Al3GaBP5 (Cm) / r²SCAN / mean atomic volume: 18.5 Å3/atom
orthorhombic ZrNb2C3 (Immm) / HSE06 / near-Fermi-level density of states (DOS, window half-width ≈ 0.2 eV): 0.258 states/eV per atom
cubic NiAl7 (Fm-3m), neutral vacancy on the Ni sublattice (V_Ni), Al-rich case, periodic cell with 64 atoms / PBEsol / defect formation enthalpy ΔHf: 0.57 eV
rutile-type CaCl2 (101), d_slab = 13.9 Å / mBEEF / computed E_gap: 5.80 eV [observed: bulk CaCl2 (Pnnm): band gap = 10.5 eV (single crystal, XPS and quantum yield)]